Computed values

Formula	Space group	Functional	Result
ScMoV4	F-43m	PBEsol	B0 170 GPa
chalcopyrite zinc silicon nitride	-	PBEsol	B0 211 GPa
ZrFeIrIn	F-43m	SCAN	ΔHf -0.44 eV per atom
Ba₂Sr₂SbBr₅	Immm	r²SCAN+D3(BJ)-ATM	orientationally averaged effective hole mass (harmonic average) 0.648 m_e; highest Gamma-point phonon wavenumber of the calculated cell 145.7 cm^-1